First-principles data

tetragonal WNb3 (P4/mmm) by PBE => C13 155.8 GPa, C33 287.0 GPa, C44 25.50 GPa, Poisson's ratio νH in the Hill approximation 0.410, longitudinal wave speed cL in a polycrystal 4.785 km/s, aggregate shear-wave velocity VS 1.868 km/s
trigonal Ga5In3N8 (P3m1) by PBE => C13 80.93 GPa, C33 304.5 GPa, C44 63.62 GPa, Poisson's ratio νH in the Hill approximation 0.279, empirical Vickers hardness estimate 11.47 GPa, longitudinal wave speed cL in a polycrystal 6.287 km/s